DFT results

Within r2SCAN+rVV10, monoclinic Ag2Se4Sn3 (C2/m) is found to have a hole mass (at 8° from the normal to the bc plane) of 0.27 m_e, a hole mass (along b) of 0.31 m_e and a hole mass (at 8° from c) of 0.51 m_e.